PET-OMat-S (machine-learned potential) run on zinc-blende BP, under biaxial strain of -3% in the (001) plane finished: ΔE vs. the undeformed cell = 25.41 meV/atom, average in-plane stress (tensile positive) = -12.07 GPa
DFT-r2SCAN run on B3 ZnO finished: hole effective mass (harmonic mean over directions) = 0.501 mₑ; vs lab value: ZnO (P63mc): hole mass = 0.59 m_e (overall value)